Computed values

Compound; Space group; Functional; Remark; Energy of mixing from TiB2 and TiGa2 in the P6/mmm structure [meV/atom]
Ti2Ga3B; Imm2; r2SCAN meta-GGA; doubtful: the cell and its end members may not have kept one structure; 300.7